We ran r²SCAN + T-matrix and Boltzmann transport on an Au-on-Ga substitution (Au_Ga) in wurtzite GaN (defects with charge +1 and 3 unpaired electrons, no phonon scattering by free carriers, mean over crystal directions) (remark: this method missed its lab check on dopants that give free carriers; the defect's scattering is probably a little low; leaves out scattering by the defect's spin or reorientation) and found that its threshold defect concentration (lowering the lattice thermal conductivity at 300 K by 10%) is 2e+18 cm⁻³ and its threshold defect concentration (lowering the lattice thermal conductivity at 300 K by 50%) is 4.6e+19 cm⁻³.
When As on Sb's site in AlSb [F-43m] (neutral) is calculated with r²SCAN + T-matrix and Boltzmann transport (remark: this method missed its lab check), the threshold defect concentration (lowering the lattice thermal conductivity at 300 K by 10%) is 9.8e+18 cm⁻³ and the threshold defect concentration (lowering the lattice thermal conductivity at 300 K by 50%) is 2.1e+20 cm⁻³.
When Mn on Al's site in α-Al2O3 [R-3c] (charge -1, 5 unpaired electrons, no free-carrier scattering, averaged over directions) is calculated with r²SCAN + T-matrix and Boltzmann transport (remark: this method missed its lab check on dopants that give free carriers; the defect's scattering is probably a little low; leaves out scattering by the defect's spin or reorientation), the threshold defect concentration (lowering the lattice thermal conductivity at 300 K by 10%) is 4.2e+19 cm⁻³ and the threshold defect concentration (lowering the lattice thermal conductivity at 300 K by 50%) is 8.9e+20 cm⁻³.
We ran PBEsol (partly with r²SCAN force constants) + T-matrix and Boltzmann transport on a substitutional Br dopant (Br_Ge) in α-Ge (charge state +1, free-carrier scattering neglected) (remark: the same calculation in r2SCAN missed its lab check on dopants that give free carriers; rough, as its electronic state depends on the k-points; the host's gap nearly or wholly closes in this functional) and found that its threshold defect concentration (lowering the lattice thermal conductivity at 300 K by 10%) is 5.2e+18 cm⁻³ and its threshold defect concentration (lowering the lattice thermal conductivity at 300 K by 50%) is 9.8e+19 cm⁻³.
We ran r²SCAN + T-matrix and Boltzmann transport on interstitial F in 3C-SiC [F-43m] (charge +1, no free-carrier scattering) (remark: this method missed its lab check on dopants that give free carriers; the defect's scattering is probably a little low; may not be converged in the phonon mesh; rough, as an atom is too loosely held to be harmonic) and found that its threshold defect concentration (lowering the lattice thermal conductivity at 300 K by 10%) is 1e+19 cm⁻³ and its threshold defect concentration (lowering the lattice thermal conductivity at 300 K by 50%) is 2e+20 cm⁻³.
When a C-on-O substitution (C_O) in monoclinic Ga2O3 (O site (CN = 3, 2 tetrahedral Ga neighbors), Q = +4, C off-site after relaxation (≈ interstitial + adjacent vacancy), w/o free-carrier scattering, directional avg.) is calculated with PBEsol (partly with r²SCAN force constants) + T-matrix and Boltzmann transport (remark: the same calculation in r2SCAN missed its lab check on dopants that give free carriers; the defect's scattering is probably a little low; rough, as an atom is too loosely held to be harmonic), the threshold defect concentration (lowering the lattice thermal conductivity at 300 K by 10%) is 6.2e+18 cm⁻³ and the threshold defect concentration (lowering the lattice thermal conductivity at 300 K by 50%) is 9e+19 cm⁻³.
We ran r²SCAN + T-matrix and Boltzmann transport on a substitutional Zn dopant (Zn_Si) in Si-I (charge state 0, 2 unpaired spins) (remark: this method missed its lab check; leaves out scattering by the defect's spin or reorientation; rough, as its electronic state depends on the k-points; sensitive to a small gap between the defect's levels) and found that its threshold defect concentration (lowering the lattice thermal conductivity at 300 K by 10%) is 3.3e+18 cm⁻³ and its threshold defect concentration (lowering the lattice thermal conductivity at 300 K by 50%) is 6.4e+19 cm⁻³.
When the Mg interstitial (Mg_i) in zinc-blende InP (charge state +2, free-carrier scattering neglected) is calculated with HSE06 (partly with r²SCAN force constants) + T-matrix and Boltzmann transport (remark: the same calculation in r2SCAN missed its lab check on dopants that give free carriers; the defect's scattering is probably a little low), the threshold defect concentration (lowering the lattice thermal conductivity at 300 K by 10%) is 5.9e+18 cm⁻³ and the threshold defect concentration (lowering the lattice thermal conductivity at 300 K by 50%) is 8.3e+19 cm⁻³.